Simulation summary

At the HSE06 hybrid DFT level, the complex formed by aluminum-site hafnium and oxygen-site carbon (Hf_{Al}–C_{O}) in sapphire (Al2O3) (in its lowest form at each charge) (remark: the supercell may bias an open shell's anisotropy; not checked against measurements) shows a transition level above the valence band top at a hydrostatic volume change of -1.5% (0/-1) of 4.641 eV, a transition level above the valence band top at a hydrostatic volume change of +1.5% (0/-1) of 4.543 eV, a transition level above the valence band top at -2% biaxial strain in the (001) plane (0/-1) of 4.675 eV, a transition level above the valence band top at +2% biaxial strain in the (001) plane (0/-1) of 4.303 eV, a transition level above the valence band top at -1% strain under uniaxial stress along [100] in the most favourable orientation (0/-1) of 4.600 eV and a transition level above the valence band top at +1% strain under uniaxial stress along [100] in the most favourable orientation (0/-1) of 4.535 eV.